## amorphous Si4O5N2, one CH4 molecule, at one cell's bottleneck, in a ring of 8 Si, 3 N and 5 O atoms, centred 1.9 Å from the nearest atom of the undisturbed glass, closest contact H to O 2.10 Å
r²SCAN+rVV10 results
remark: not checked against measurements; a learned potential made the glass
activation energy for permeation, from the gas phase to the top of the easiest path through the glass: 1.61 eV
diffusion barrier (highest point on the lowest-barrier path through the glass, relative to the lowest-energy site): 1.71 eV
zero-point energy correction to the permeation barrier: 0.14 eV

## N at the [1-100](11-22) STGB in hcp Ru (tilt axis [1-100], boundary plane (11-22)), energetically preferred site, 0.95 nm² of boundary area per solute atom
r2SCAN results
shortest N-Ru distance from the solute: 1.90 angstrom
net Bader charge of the N solute: -1.07 e
V$_{Voronoi}$ of the N solute: 9.3 Å3

## a-SiO$_{2}$ functionalized with OH at 4.1 groups/nm², N atom (bonded to 2 C and Zr; one of 3 alike) of intact adsorbed Zr(NMe2)4, at a coverage of 0.69/nm²
r²SCAN+rVV10 results
remark: one small patch, and a learned potential made the glass; the surface is metastable, as it has a lower form; at best metastable, as a reacted form is lower
shortest N-C bond distance: 1.44 angstrom
longest N–C bond length: 1.45 angstrom
N–Zr bond length: 2.05 angstrom
height above the topmost non-hydrogen atom of the adsorbate-free surface: 2.4 angstrom

## gaseous Ga(SH)⁻, doublet, anion of: (sulfanyl)gallium
ωB97X-D3(BJ) results
charge on the Ga atom from Hirshfeld population analysis (HPA): -0.54 e
net Hirshfeld charge on the hydrosulfide ligand: -0.46 e
Hirshfeld spin population on the Ga atom: 0.91
Hirshfeld spin population on the sulfanyl ligand: 0.09

## oxygen-deficient tetragonal Hf$_{0.25}$Zr$_{0.75}$O$_{2}$ (P42/nmc), 4.69% of O sites vacant with no charge compensation, σ = 0, single SQS configuration, Zr$_{24}$Hf$_{8}$O$_{61}$
LDA results
remark: not checked against measurements
mean electronic dielectric constant: 6.63

## cubic Ir in Fm-3m, copper diffusion via vacancies, substitutional on the Ir site, paired with V_Ir
r2SCAN results
remark: this method missed its lab check on differences between solutes
activation energy for diffusion including vacancy formation, thermal equilibrium vacancies: 4.00 eV
extrinsic diffusion activation energy (fixed vacancy concentration): 2.34 eV

## pre-reaction complex for the gas-phase abstraction reaction HfCl$_{4}$ + SiCl$_{3}$ → HfCl$_{3}$ + SiCl$_{4}$, spin doublet
r²SCAN-D4//ωB97X-D3(BJ) results
remark: not checked against measurements; strong spin-orbit coupling is left out
H(298 K) − ΣH(free reactants, 298 K): -20.4 kJ/mol

## OSG network (SiCOH) of composition Si$_{32}$C$_{16}$O$_{48}$H$_{32}$ whose bridging units are 25% CH$_{2}$, reaction Si-C + HF → Si-F + H-C of one molecule with one Si-C bond, after reaction at one Si–C bond (1.85 Å) chosen for its low-lying transition state, where the attacked Si had 2 O and 2 C neighbors and the leaving C had 2 H and 2 Si, at 107°, 108° and 120° to the bond
r²SCAN+rVV10 results
remark: the glass is a bond-switching model
Si···C separation of the attacked centre and the leaving atom: 3.56 angstrom
distance between the attacked Si and the F of the molecule: 1.60 angstrom
F(molecule)–H(transferred) distance: 2.51 angstrom
r(leaving C···transferred H): 1.09 angstrom

## Mo native oxide, modeled as a-MoO$_{3}$ with 4.1 OH/nm², reaction O-H* + Hf(NMe2)4 → O-Hf(NMe2)3* + HNMe2 (Hf(NMe2)4 = tetrakis(dimethylamido)hafnium) at a full inhibitor layer of acetic acid (bound by AcOH + OH* → C2H3O2* + H2O; 4.1 per nm²), less one molecule per cell,, A = 1.46 nm², P = 10 Pa
transition-state theory on optB88-vdW//r²SCAN+rVV10 results
remark: not checked against measurements; a structure isn't fully relaxed; from a constrained structure, not a true saddle; its electronic state is in doubt; one patch of a glass that a learned potential made; the reference layer relaxed to a lower form; the true top may be higher; with estimated vibrations
activation energy for reaction out of the adsorbed state from the Arrhenius equation at 250 °C: 0.18 eV
base-10 logarithm of the unimolecular rate constant from the adsorbed state in s⁻¹ at 250 °C: 11.3
base-10 logarithm of the reverse rate coefficient in s⁻¹ at 250 °C: 2.7

## loss of O⁻ from SnOF$_{2}$ on gas-phase electron attachment to leave neutral SnF$_{2}$
r²SCAN-D4//ωB97X-D3(BJ) results
remark: not checked against measurements
minimum energy thermochemically required for the reaction at 0 K: 0.60 eV

## Ge-H bond cleavage in GeH(SiH$_{3}$)$_{2}$-H (SiGe cluster model) by aqueous HF, extra explicit H2O: 3, etchant: 1 mol/L, pathway: direct, no adduct
ωB97M-V/SMD//B3LYP-D4 results
remark: this method missed its lab check; ωB97M-V's barriers for Ge and SiGe are far above those from measured etch rates
Gibbs free energy of activation ΔG‡ at 25 °C for the greatest climb from the reactants or any previously reached minimum: 147.0 kJ/mol
decadic logarithm of the Eyring–Polanyi rate per bond in s⁻¹ at 25 °C with etchant at 1 mol dm⁻³: -13.0
log10 of the bimolecular Eyring rate constant per bond (L mol⁻¹ s⁻¹, 25 °C, dilute limit): -13.0

## yttrium-doped ZrO$_{2}$ in the polar Pca2_1 phase, Y on 6.25% of cation sites with compensating V_O on 1.56% of O sites, (001) film, biaxial strain ε = 0%, one quasi-random cation arrangement in a Zr$_{30}$Y$_{2}$O$_{63}$ cell
PBEsol results
remark: not checked against measurements
lattice constant a: 5.265 angstrom
cell parameter b: 5.066 angstrom
c lattice parameter: 5.099 angstrom

## orthorhombic Pd$_{4}$La$_{3}$Ge$_{4}$ in Immm, r²SCAN geometry, a < b < c setting
LAK results
mean Fermi velocity v$_{F}$: 4.35 ×10⁵ m/s

## amorphous InGaZnO4, Zn atom (bonded to 3 O; 3.54 Å from the defect) at an O vacancy (charge 0; the missing O was bonded to 2 Ga and 1 Zn; nearest metals Ga at 1.3 Å, Zn at 1.9 Å, Ga at 2.5 Å, Ga at 3.1 Å and Zn at 3.4 Å)
r2SCAN results
remark: such values missed their lab check; a learned potential made the glass
⁶⁷Zn quadrupole coupling C_Q (eQV_zz/h): 52.3 MHz
η (EFG): 0.23

## AlCl3 adsorbed on the W (110) facet
detailed balance with unit sticking on RPBE//rev-vdW-DF2 results
remark: the same calculation in rev-vdW-DF2 missed its lab check on binding energies; some starts fell apart, so it may be short-lived
log10 of the desorption rate constant in s⁻¹ at 200 °C: 1.9
log10 of the desorption rate constant in s⁻¹ at 300 °C: 4.3
log10 of the desorption rate constant in s⁻¹ at 400 °C: 6.0

## Hf(NEt2)4 adsorbed on TiN(111), with a full layer of NH in the places of the next N, coverage 0.68 per nm², intact
r²SCAN+rVV10 results
remark: not checked against measurements; an idealized termination
binding energy to the surface (negative if bound): -1.09 eV

## zinc-blende BP in F-43m, carbon on the boron site (CB), [defect] = 1×10²⁰ cm⁻³, q = +1, ignoring scattering from mobile carriers
PBEsol (partly with r²SCAN force constants) + T-matrix and Boltzmann transport results
remark: the same calculation in r2SCAN missed its lab check on dopants that give free carriers
relative decrease in lattice thermal conductivity κ$_{L}$ at room temperature: 5.9 %
thermal resistivity increment ΔW (300 K): 0.13 m K/kW

## reaction [Al(H$_{2}$O)$_{6}$]³⁺ + C$_{2}$F$_{3}$O$_{2}$⁻ ⇌ [Al(C$_{2}$F$_{3}$O$_{2}$)(H$_{2}$O)$_{5}$]²⁺ + H$_{2}$O in aqueous solution, ligand, in any protonation state: trifluoroacetate
DLPNO-CCSD(T)/CBS//B3LYP-D4 plus ωB97M-V/SMD solvation with no outer waters results
remark: the same calculation in ωB97M-V/SMD missed its lab check; the method's mean absolute error on like measurements is 9.5 log units
log10 of the association constant at 25 °C: 6.8

## Ga$_{2}$O$_{3}$ (amorphous), O atom (bonded to 3 Ga at 1.85 to 1.93 Å), non-defective cell, melt-quench realization 4
r²SCAN with semicore states results
remark: such values missed their lab check; a learned potential made the glass
C_Q(¹⁷O): 4.42 MHz

## O-deficient site (V_O) with added H close to the a-Al$_{2}$O$_{3}$/a-In$_{3}$GaZn$_{2}$O$_{8}$ interface, in the amorphous Al$_{2}$O$_{3}$, 0.4 Å away from interface 1
TASK results
remark: one site in one model; shallow levels aren't counted; the passivant doesn't stay bonded at the defect; includes a wider rearrangement of the stack; its depth differs with its charge
stable charge state q for any E$_{F}$ in the a-In$_{3}$GaZn$_{2}$O$_{8}$ gap: 3 e

## gas-phase bond fission of MoOBr$_{4}$ yielding MoOBr$_{3}$ + Br
CCSD(T)//ωB97X-D3(BJ) results
remark: not checked against measurements; some of this molecule's thresholds have a large triples correction
bond dissociation energy at 0 K: 1.32 eV

## the gas-phase silylation MoO2I2 + SiH4 → MoO2(SiH3)I + HI
PW6B95-D3(BJ)//ωB97X-D3(BJ) results
remark: not checked against measurements
activation enthalpy ΔH‡ at 298 K for the singlet pathway from isolated reactants: 150.7 kJ/mol

## reaction Cu(cyclo[CH2CH2CHCHCH2CHCHCH])* → Cu* + cyclo[CH2CH2CHCHCH2CHCHCH]* on Al-terminated θ-CuAl2(001)
harmonic transition-state theory on r²SCAN+rVV10//rev-vdW-DF2 results
remark: the same calculation in rev-vdW-DF2 missed its lab check on barriers; the saddle has no imaginary mode on a rigid slab; the surface itself rearranges
base-10 logarithm of the forward reaction rate constant in s⁻¹ at 200 °C: 6.8
base-10 logarithm of the forward reaction rate constant in s⁻¹ at 300 °C: 7.9
base-10 logarithm of the forward reaction rate constant in s⁻¹ at 400 °C: 8.7

## amorphous Si$_{3}$N$_{4}$ with surface densities of 4.3 NH$_{2}$ and 4.3 NH per nm², reaction Ru(tmm)(CO)3 → Ru(tmm)(CO)2* + CO (Ru(tmm)(CO)3 = tricarbonyl(trimethylenemethane)ruthenium) at a full inhibitor layer of HCOOH (bound by HCOOH + NH2* → CHO2* + NH3; 4.3 per nm²), less one molecule per cell,, A = 1.16 nm², P = 10 Pa
transition-state theory on ωB97M-V//r²SCAN+rVV10 results
remark: not checked against measurements; an unconfirmed saddle; its edge-sharing tetrahedra may be unusually reactive; one patch of a glass that a learned potential made; the slab has a lower form; with estimated vibrations
base-10 logarithm of the unimolecular rate constant from the adsorbed state in s⁻¹ at 250 °C: -1.4